Simulation summary

With r2SCAN, with independent particles, we obtain for V₃GeN in Cmcm an Im(ñ) of the film at 365 nm of 2.34 and a film n at 365 nm of 2.51.
Calculations on Hg3SeF4 in Cc with AMSET without the carriers' screening of phonons (r2SCAN's bands fitted to HSE06's, with spin-orbit coupling) yield a relative contribution of polar optical phonons to electron scattering in the pure crystal at 900 K of 97 %, a best-to-worst-axis S²σ ratio at 900 K from AMSET, at the electron concentration that maximizes the best-axis S²σ of 1.2, a peak n-type thermoelectric power factor S²σ at 900 K along the most favorable axis, from AMSET of 2.7 μW/(cm K²), a σ (AMSET, ne = 10¹⁹ cm⁻³, T = 900 K) of 11 S/cm and a μe (n = 10¹⁹ cm⁻³, 900 K, AMSET) of 7 cm2/V·s.
Calculations on Ta₃Ga₂ in P4/mbm with the Boltzmann equation for a metal (on r2SCAN's electron-phonon coupling, with PBEsol's spin-orbit correction) yield a conduction-electron mean free path at 300 K calculated with r2SCAN plus any correction for spin-orbit interaction of 11.1 nm, a phonon-limited electrical resistivity at 300 K of 18.90 micro-ohm cm, a r2SCAN resistivity of a square wire of width 8 nm at 300 K, including any spin-orbit correction of 22.4 micro-ohm cm, a Drude relaxation time at 300 K (r2SCAN, with any spin-orbit correction) of 19.4 fs, a resistivity along the most resistive direction divided by that along the least resistive (r²SCAN, any spin-orbit correction included) of 2.56 and a phonon-limited resistivity at 300 K along the most conductive direction (r2SCAN, with any spin-orbit correction) of 11.23 micro-ohm cm.
Calculations on Ca₂BiO₂(AsO₄) in Cmc2₁ with HSE06 yield a computed bandgap of 4.55 eV.